First-principles data

| compound | space group | system | functional | remark | result |
|---|---|---|---|---|---|
| Hf2CoCu3Al2 | P3m1 | neutral Al vacancy (next to 3 Co and 3 Cu), 32-atom cell | HSE06 | - | DOS near E<sub>F</sub> (about ±0.4 eV) 0.419 states/eV per atom |
| Sc<sub>2</sub>GeSe | R-3m, rhombohedral | neutral germanium vacancy (V<sub>Ge</sub>), 28-atom supercell, referenced to the pure elements | LDA | doubtful: it includes the strain energy of another functional's geometry | E<sub>form</sub> 2.24 eV |
| Sr3MnFeO7 | I4mm | N substituting for O (next to 1 Fe and 1 Mn), 1 in 28 | HSE06 | - | substitution energy 4.89 eV |
| La2Cu2O5 | Pbam | - | HISS | - | DOS near E<sub>F</sub> (about ±0.4 eV) 0.187 states/eV per atom |